Calculated properties

Task: estimate the DFT (r2SCAN) result for O<sub>As</sub>–H<sub>i</sub> in zinc-blende AlAs [#216].
Answer: ε(+2/0) − E<sub>v</sub> -0.10 eV

Q: What does hybrid DFT (HSE06) give for Sm<sub>Sr</sub> in SrSc<sub>2</sub>S<sub>4</sub> [#62] (remark: 4f levels left out)?
A: The ε(+1/0) − E<sub>v</sub> is 2.30 eV and the donor ionization energy (+1/0) is 0.03 eV.